- rutile TiO2 with 4 Al for Ti and 4 Sb for Ti in 8 formula units, lowest arrangement found, stress-free, space group P-421m: HSE06 on r²SCAN+rVV10 geometries (remark: not checked against measurements) calculated band gap 3.69 eV
- 180° ferroelectric domain wall parallel to (010) in the polar orthorhombic (Pca2_1) phase of HfO2, same tetragonal pattern in both domains, half-unit-cell polar-layer offset, 0% strain along a and +1.5% along b, both perpendicular to the polarization: HSE06 on r²SCAN+rVV10 geometries (remark: not checked against measurements) calculated band gap (of a single domain, on the supercell's k-mesh) 6.09 eV, calculated band gap (with the walls, on the supercell's k-mesh) 6.05 eV, valence band edge relative to a single domain's 0.05 eV, conduction band edge relative to a single domain's 0.00 eV
- Ti-substituted ZrO2 with the tetragonal P42/nmc structure and an Ti cation fraction of 6.25%, in-plane lattice fixed to the polar phase's (001) plane at -3% biaxial strain, most stable orientation of this phase, one Zr30Ti2O64 special quasirandom structure: HSE06 on r²SCAN+rVV10 geometries (remark: not checked against measurements) calculated band gap (counting any defect levels) 5.16 eV
- an antiparallel bilayer of PtS2 in AbC AcB stacking, under a vertical pressure of 4 GPa, sites lettered from the bottom, anions in capitals: HSE06 on r²SCAN+rVV10 geometries (remark: not checked against measurements) calculated band gap 1.65 eV
- SrTiO3 (perovskite), coherently strained (001) film, biaxial ε_∥ = -3%, I4cm symmetry: HSE06 on r²SCAN+rVV10 geometries (remark: not checked against measurements) calculated band gap 3.83 eV
- polar Pca2₁ phase of ZrO2 with 3.12 cat.% Sn, zero external stress, single Zr31SnO64 SQS cell, concerted ferroelectric switching by O migration across the cation layers via Pbcm: HSE06 on r²SCAN+rVV10 geometries calculated band gap (at the transition state) 5.38 eV
- wurtzite ZnO alloyed with Sr at 33.3% of the cation sites, σ = 0, Zn32Sr16O48 SQS (one configuration), lowest path found for P reversal of 48 f.u., no constraint on the path: HSE06 on r²SCAN+rVV10 geometries calculated band gap (at the transition state) 2.98 eV
- t-ZrO2:Sm (P42/nmc) with 12.5% Sm on the cation sublattice and 3.12% charge-compensating V_O on the O sublattice, zero external stress, random alloy modelled by one Zr28Sm4O62 SQS: HSE06 on r²SCAN+rVV10 geometries (remark: not checked against measurements; 4f levels left out) calculated band gap (counting any defect levels) 5.56 eV